First-principles data

Al (space group Fm-3m), Ta-O pair (Ta on Al's site and interstitial O), 108-site supercell by RPBE on rescaled r2SCAN geometries (remark: not checked against measurements; the interaction reaches far, so further shells and periodic images may matter; only an order of magnitude, with no vibrational entropy) -> base-10 logarithm of the mass-action constant for pair formation at 100 °C (dilute solution, concentrations per host atom) 2.2, base-10 logarithm of the mass-action constant for pair formation at 400 °C (dilute solution, concentrations per host atom) 1.7
Ru (elemental ruthenium) (space group P63/mmc, No. 194), substitutional Ti-S pair (both on Ru sites), 96-site supercell by RPBE on rescaled r2SCAN geometries (remark: not checked against measurements; only an order of magnitude, with no vibrational entropy) -> base-10 logarithm of the mass-action constant for pair formation at 100 °C (dilute solution, concentrations per host atom) 4.7, base-10 logarithm of the mass-action constant for pair formation at 400 °C (dilute solution, concentrations per host atom) 3.0